α-cristobalite SiO2(101) slab with 4.9 single Si–OH groups per square nanometer of surface, reaction Si-O-H* + Ti(OMe)4 → Si-O-Ti(OMe)3* + MeOH (next cycle's ligand exchange; following O-H* + SiCl4 → O-SiCl3* + HCl and then O-SiCl3* + H2O → O-SiCl2(OH)* + HCl and then O-SiCl2(OH)* + H2O → O-SiCl(OH)2* + HCl and then O-SiCl(OH)2* + H2O → O-Si(OH)3* + HCl; the grafted Si is bonded to one O of the surface), computational cell spanning 1.63 nm^2; r²SCAN+rVV10 (remark: charges from the smooth valence density); transition-state Bader charge of the reacting hydrogen atom 0.65 e; transition-state Bader charge of the reacting titanium atom 2.28 e